ZrTiZn (I4mm)
functional: LDA
DOS within ~0.2 eV of EF: 1.142 states/eV per atom
average electron speed at the Fermi level: 2.850 10⁵ m/s

Fe4AsP (Imma)
functional: r2SCAN
remark: not the ground state
E_form: -0.1 eV per atom

La2PdSi3 (C2)
functional: OFR2
DOS within ~0.4 eV of EF: 0.471 states/eV per atom

W2AlC (P6_3/mmc), -1.5% biaxial strain in the (10-10) plane
functional: PET-MAD-S 1.6 (machine-learned potential)
remark: without LO-TO splitting
highest optical phonon frequency at Γ: 629 cm^-1

LaTa2Ru3 (P4/mmm)
functional: optB88-vdW
DOS within ~0.2 eV of EF: 0.675 states/eV per atom

LuPtP (P-6m2)
functional: PBEsol
DOS within ~0.2 eV of EF: 0.365 states/eV per atom
average electron speed at the Fermi level: 5.969 10⁵ m/s

HfW2C3 (P-3m1), on the lattice of HfNb2C3
functional: r2SCAN
ρ0 × λ (∥ c): 10.07 10⁻¹⁶ Ω m²

rock-salt CsF (Fm-3m), +0.75% biaxial strain in the (001) plane
functional: vdW-DF2
remark: doubtful
direction-averaged hole mass mh (harmonic mean): 2.086 m0